formula & symmetry & case & functional & remark & result \\
\hline
α-cristobalite SiO2(101) with 4.9 single silanols per nm² & - & reaction O-SiMe3* + ZrCl4 → O-ZrCl3* + SiMe3Cl (inhibitor's displacement; following O-H* + SiMe3(NMe2) → O-SiMe3* + HNMe2; the grafted Si is bonded to one O of the surface), 1.63 nm² cell & ωB97M-V//r²SCAN+rVV10 & not checked against measurements & adsorption energy prior to reaction, negative for binding -1.20 eV; E_rxn (separated products vs. separated reactants) -0.38 eV; ΔE_rxn from the separated reactants to the adsorbed products, prior to desorption -0.92 eV; energy required to desorb the gaseous product 0.53 eV \\
clean W(100) surface & - & one impact of a neutral 15 eV He atom, incident along the normal, on a line that passes 0.90 Å from W at the top and 1.31 Å from W 1.5 Å below the top, slab at 0 K, depths below the host's highest atom, negative above it & r²SCAN molecular dynamics & one trajectory, not a mean & instantaneous projectile kinetic energy (t = 0.5 fs) 14.96 eV; instantaneous projectile kinetic energy (t = 2.9 fs) 14.86 eV; instantaneous projectile kinetic energy (t = 5.3 fs) 14.62 eV; instantaneous projectile kinetic energy (t = 7.8 fs) 13.64 eV; instantaneous projectile kinetic energy (t = 10.6 fs) 6.81 eV; instantaneous projectile kinetic energy (t = 11.2 fs) 6.06 eV \\
CHCC(O)CCHCHC adsorbed on the Ir(111) surface & - & - & r²SCAN+rVV10//rev-vdW-DF2 & the same calculation in rev-vdW-DF2 missed its lab check & ΔEf (vs. CH₄(g), H₂O(g), H₂(g)) 8.50 eV \\
gaseous HfH(N(CH3)2)2Cp & - & - & ωB97X-D3(BJ) & - & electric dipole magnitude 1.88 D \\
ordered Hf₀.₅Zr₀.₅O₂ & No. 7 & vacancy-hydrogen pair (v_Hf–Hᵢ), an ordered alloy, in its lowest form at each charge & HSE06 & not checked against measurements & defect relaxation volume in charge state -1 at EF = E_VBM 4.7 Å3; relaxation volume in charge state -1 with the Fermi level at the conduction band minimum 3.0 Å3; sensitivity of the defect formation energy to biaxial tensile strain in the (001) plane, charge state -1, electron chemical potential at the VBM -6 meV/%; formation energy change per unit tensile strain under [100] uniaxial stress, q = -1, EF at the valence band maximum 65 meV/% \\
gaseous PCl2(OEt) & - & name: dichloro(ethoxy)phosphine & binary-encounter-Bethe (BEB) theory on Hartree-Fock orbitals with an ωB97M-V threshold & not checked against measurements & total electron impact ionisation cross-section at 12 eV 0.290 Å²; total electron impact ionisation cross-section at 15 eV 1.52 Å²; total electron impact ionisation cross-section at 20 eV 4.84 Å²; total electron impact ionisation cross-section at 30 eV 9.88 Å²; total electron impact ionisation cross-section at 50 eV 14.2 Å²; total electron impact ionisation cross-section at 70 eV 15.2 Å² \\
gas-phase electron-impact dissociative ionization Te(SH)₂ + e⁻ → SH⁺ + Te(SH) + 2e⁻ & - & - & PBE0-D3(BJ)//ωB97X-D3(BJ) & not checked against measurements & minimum energy thermochemically required for the reaction at 0 K 12.57 eV \\
amorphous Ta₂O₅ with 4.7 OH/nm² & - & reaction O-H* + MoO2Cl2 → O-MoOCl2(OH)* at a full inhibitor layer of acetic acid (bound by AcOH + OH* → C2H3O2* + H2O; 3.9 per nm²), less one molecule per cell,, 1.27 nm² cell, gas at 10 Pa & transition-state theory on ωB97M-V//r²SCAN+rVV10 & not checked against measurements; from a constrained structure, not a true saddle; one patch of a glass that a learned potential made; other bonds change too; the product can fall back, so it assumes a further step that takes 1 s; the slab has a lower form; with estimated vibrations & common logarithm of the net per-site reaction rate in s⁻¹ at 250 °C, competition from other reactions ignored -6.7; common logarithm of the net per-site reaction rate in s⁻¹ at 400 °C, competition from other reactions ignored -6.3; common logarithm of the net per-site reaction rate in s⁻¹ at 550 °C, competition from other reactions ignored -7.6 \\
wurtzite Al0.75Sc0.25N with La on 8.33% of the cation sites & - & (0001) film at -3% biaxial strain, one quasi-random Al32Sc12La4N48 cell, lowest unconstrained path found for polarization reversal in 48 formula units & HSE06 on r²SCAN+rVV10 geometries & - & calculated band gap Eg (at the transition state) 3.68 eV \\
InGaZnO4 & P2/m & Li on Zn's site next to Sn on In's site, Ga and Zn ordered in rows, charge 0, on the In site with 6 O at 2.17 to 2.23 Å, atom: O with 1 Li at 2.00 Å, 1 Sn at 2.05 Å and 2 In at 2.16 to 2.18 Å, 2.0 Å from the defect & r²SCAN ΔSCF & such values missed their lab check & ΔEB(O 1s) relative to the same site in the perfect lattice 0.03 eV; O 1s core-level binding energy shift relative to the average over O sites in the perfect crystal -0.21 eV; O 1s BE shift due to initial-state effects, relative to the same lattice site in the pristine bulk -0.03 eV; final-state relaxation contribution to the O 1s BE shift from the perfect-lattice value at the same site 0.06 eV \\
gaseous Ti(SMe)4 & - & - & PBE0-D3(BJ) & - & smallest Ti-S interatomic distance, central atom to ligand 2.263 Å; longest Ti-S bond length, centre to ligand 2.283 Å; intrinsic atomic orbital charge on the central Ti 0.99 e; Bader partial charge on the Ti centre 1.83 e \\
C on S's site in free-standing monolayer WSSe (Janus 2H) & - & - & dielectric-dependent range-separated hybrid r²SCAN & such values missed their lab check & ε(-1/0) − Ev 1.65 eV; Ec − ε(-1/0) 1.11 eV; vacuum-referenced (0/-1) charge transition level -4.46 eV; ε(-2/-1) − Ev 2.88 eV; Ec − ε(-2/-1) -0.12 eV; vacuum-referenced (-1/-2) charge transition level -3.23 eV \\
H₃PO₄-mediated Hf–O bond scission in the HfO₂ model cluster Hf(OH)₃-OHf(OH)₃ in water & - & 3 further explicit waters, etchant at 1 mol/L, a path on which the metal first binds the new group & r²SCAN-D4/SMD//B3LYP-D4 & this method missed its lab check; the change with temperature is unreliable; a lower path may exist; the metal has fewer neighbors than in many solids, so may react far more easily than its film; the metal may hold too few waters; ωB97M-V's barriers on metals are below measured ones; forms with a further bridge, which can be much lower, were left out & log10(k_Eyring/s⁻¹) per bond at 80 °C with 1 mol/L etchant 5.3; log10(k_Eyring/s⁻¹) per bond at 160 °C with 1 mol/L etchant 6.8 \\
β-phase Si₃N₄ (0001) surface with areal densities of 6.0 NH₂/nm² and 6.0 NH/nm² & - & band of the Si-N stretch of NH2 bonded to Si (mixed with the motion of the slab's own bonds; 4 modes per cell) at the reacting site before the step N-H* + MoF6 → N-MoF5* + HF, 1.5 nm² cell & r²SCAN+rVV10 & such values missed their lab check in r2SCAN+rVV10 & intensity-weighted band centre (harmonic) 834 cm⁻¹; vibrational wavenumber in the harmonic approximation with hydrogen exchanged for deuterium 790 cm⁻¹ \\
GaN (wurtzite), Y content 33.3% of cation sites & - & stress-free, one quasi-random Ga32Y16N48 cell, single domain & HSE06 & not checked against measurements & piezoelectric coefficient e33 1.85 C m⁻²; piezoelectric coefficient e31 -0.66 C m⁻²; piezoelectric coefficient e15 -0.34 C m⁻²; effective thin-film piezoelectric coefficient e31,f -1.66 C m⁻² \\
4H-silicon carbide & No. 186 & indium replacing silicon (InSi), 4H polytype, charge 0, spin 1/2, on the hexagonal site of Si, about C1 symmetry, nucleus: C with 4 Si at 1.88 to 1.89 Å, 5.93 Å from the atom with the most spin & r²SCAN on HSE06 geometries & in a test radical the isotropic part was over 25% off the all-electron value & ¹³C Fermi contact term a 13.3 MHz; anisotropic ¹³C HFC A_aniso (A∥ = A_iso + 2A_aniso) 8.54 MHz \\
amorphous Ga-Zn oxide (Ga:Zn = 1:2) & - & O atom (bonded to 1 Ga and 3 Zn; 3.22 Å from the defect) at interstitial H (charge +1; as a hydroxyl; nearest metals Ga at 2.4 Å, Zn at 2.5 Å, Zn at 2.6 Å, Ga at 2.8 Å and Zn at 3.1 Å) & r2SCAN & not checked against measurements; a learned potential made the glass; without the cell's charged background, about 0.2 eV higher per unit of positive charge; with the core hole its sign may differ & initial-state O 1s core-level shift (CLS) from the mean O binding energy in the defect-free film 0.38 eV; O 1s binding energy shift in the initial-state approximation, relative to the same atom without the defect 0.37 eV \\
the reaction SiH* → H* + Si* on Si-terminated IrSi(011) (axes b < a < c) & - & - & harmonic transition-state theory on optB88-vdW//rev-vdW-DF2 & the same calculation in rev-vdW-DF2 missed its lab check on barriers; no saddle, as the path falls straight to the products & log10 of the rate constant of the forward reaction in s⁻¹ at 200 °C 9.9; log10 of the rate constant of the forward reaction in s⁻¹ at 300 °C 10.4; log10 of the rate constant of the forward reaction in s⁻¹ at 400 °C 10.8; log10 of the backward rate constant in site⁻¹ s⁻¹ at 300 °C and unit coverages 9.5 \\
amorphous In-Ga-Zn oxide (In:Ga:Zn = 2:1:2) & - & Ga atom (bonded to 4 O; 2.34 Å from the defect) at an O vacancy (charge +2; the missing O was bonded to 2 Ga and 1 Zn; nearest metals Zn at 2.1 Å, Ga at 2.3 Å, Ga at 2.8 Å, Zn at 3.1 Å and In at 3.1 Å) & HSE06 on r²SCAN geometries & such values missed their lab check; a learned potential made the glass & C_Q(⁷¹Ga) 21.9 MHz \\
amorphous mixed oxide of indium, gallium and zinc in the atomic proportions 4:2:3 & - & O atom (neighbours In at 2.16 Å (which has 5 O), In at 2.27 Å (5 O), In at 2.29 Å (6 O), In at 2.38 Å (6 O); 2.02 Å from the defect) at an O vacancy (charge +2; the missing O was bonded to 3 In and 1 Ga; nearest metals In at 2.0 Å, In at 2.4 Å, In at 2.7 Å, Ga at 2.9 Å and In at 3.2 Å) & r²SCAN ΔSCF & not checked against measurements; a learned potential made the glass; without the cell's charged background, about 0.2 eV higher per unit of positive charge & O 1s core-level shift (CLS) from the mean O binding energy in the pristine film 0.05 eV \\
Ru(0001), with a full layer of H in fcc hollows & - & O atom (in C3H2CoNO4; bonded to N, and to 2 Ru of the surface) of reacted Co(CO)3(NO) (turned into C3HCoNO4 (with H from the slab, on H and Ru)), coverage 0.99 per nm² & PBEsol ΔSCF on r²SCAN+rVV10 geometries & its lab check passed, but had no case like this; other products may be lower & O 1s core-level binding energy relative to EF (calibrated against one experimental peak) 531.40 eV \\
gaseous ZnEt2(thf)⁻ & - & doublet, in loosely held pieces, anion of: diethyl(tetrahydrofuran)zinc & ωB97X-D3(BJ) & the ion is at best metastable & Zn-C distance (min.) 2.033 Å; distance between the zinc and oxygen atoms 4.875 Å \\
Br⁺ fragment ion production via e⁻ + GeBr₂I → GeBrI + Br⁺ + 2e⁻ in the gas phase & - & - & CCSD(T)//ωB97X-D3(BJ) & not checked against measurements & minimum energy thermochemically required for the reaction at 0 K 13.20 eV \\
cubic gallium antimonide & - & carbon replacing gallium (CGa) & r²SCAN+rVV10 & a lower state may be missing & N_unpaired (q = +1) 0.0; N_unpaired (q = 0) 1; μ_C in the PAW sphere at defect charge state q = 0 0.14 μ_B \\